First-principles data

compound; space group; method; electronic band gap at the r2SCAN level without SOC [eV]
Ba2GeS4; Ama2; DFT-r2SCAN; 3.03
Ca2(OH)2IBr; Cm, no. 8; DFT-r2SCAN; 4.44
K3HSe; Pm-3m, no. 221; DFT-r2SCAN; 3.62
Rb4LuSbCl12; P4/mmm; DFT-r2SCAN; 1.48
C8H24Cl2N4; P2_1/c, no. 14; DFT-r2SCAN; 5.80
C20H40Ag2N2O6S8; P-1; DFT-r2SCAN; 3.28
H2Te2S4; P1, no. 1; DFT-r2SCAN; 1.44
KAlPH; P6_3mc, no. 186; DFT-r2SCAN; 2.67
RbPoO2(OH); P-1, no. 2; DFT-r2SCAN; 3.70
K2Pb(SeO3)2; R-3m; DFT-r2SCAN; 3.64
Sr2LaAgSe4; P2/m, no. 10; DFT-r2SCAN; 1.28
RbScIn2Br6; R-3, no. 148; DFT-r2SCAN; 2.88
Li2PbMgO4; I-4m2; DFT-r2SCAN; 1.82
C10H12AgN7O3; P-1; DFT-r2SCAN; 2.60
LiAgF4; C2/c, no. 15; DFT-r2SCAN; 1.79
SiAsSe3; R-3; DFT-r2SCAN; 1.39